Simulation summary

hybrid DFT (HSE06) run on tetragonal AuAlGeSe4 [I-4] (remark: doubtful) finished: harmonic mean of the directional hole effective masses = 1.282 m₀
TASK run on SiO2 [P6322], -0.8% uniaxial strain along [0001] (remark: doubtful) finished: harmonic mean of the directional hole effective masses = 1.646 m₀
DFT (r2SCAN) run on trigonal Hf2CN4 [P-3m1] finished: harmonic mean of the directional hole effective masses = 1.382 m₀
DFT (r2SCAN) run on NaGaCl3Br [Cm], -1.2% uniaxial strain along [010] (remark: doubtful) finished: harmonic mean of the directional hole effective masses = 2.048 m₀
DFT-LDA run on orthorhombic InAl3P3Sb [Pmm2], +2% uniaxial strain along [001] (remark: doubtful) finished: harmonic mean of the directional hole effective masses = 0.234 m₀
WC run on Na2ZnSnSe4 [I-42m], at 1 GPa finished: harmonic mean of the directional hole effective masses = 0.557 m₀
hybrid DFT (HSE06) run on orthorhombic C5H12Cl2N2Pd [P212121], at 3 GPa (remark: doubtful) finished: harmonic mean of the directional hole effective masses = 3.947 m₀
DFT (r2SCAN) run on trigonal CsKZn2As2 [P-3m1] finished: harmonic mean of the directional hole effective masses = 0.139 m₀, modulus of rigidity (Hill average) = 24.86 GPa, Young's modulus E in the Hill approximation = 60.39 GPa, elastic stiffness c11 = 99.40 GPa, elastic stiffness c12 = 27.41 GPa
DFT (PBEsol) run on monoclinic lanthanum disilicate (La2Si2O7) [C2/m] (remark: doubtful) finished: harmonic mean of the directional hole effective masses = 1.259 m₀
DFT (PBEsol) run on MgNbFeAl [F-43m] (remark: doubtful) finished: harmonic mean of the directional hole effective masses = 0.899 m₀
vdW-DF3-opt1 run on orthorhombic Cs3PO2S2 [Imm2] finished: harmonic mean of the directional hole effective masses = 1.479 m₀
DFT (r2SCAN) run on trigonal GeSi5 [P-3m1], +2% uniaxial strain along [0001], other dimensions held finished: harmonic mean of the directional hole effective masses = 0.199 m₀, energy relative to the unstrained structure = 4.951 meV per atom, uniaxial stress (+ tensile, − compressive) = 3.867 GPa
DFT (PBEsol) run on chalcopyrite cadmium silicon arsenide [I-42d] finished: harmonic mean of the directional hole effective masses = 0.104 m₀
DFT (r2SCAN) run on triclinic CsRbP2O5 [P1] (remark: doubtful) finished: harmonic mean of the directional hole effective masses = 5.829 m₀
rSCAN run on rhombohedral InGaAl2Sb4 [R3m] finished: harmonic mean of the directional hole effective masses = 0.107 m₀
TM run on Mg2SnZnO4 [P2/m] (remark: doubtful) finished: harmonic mean of the directional hole effective masses = 1.032 m₀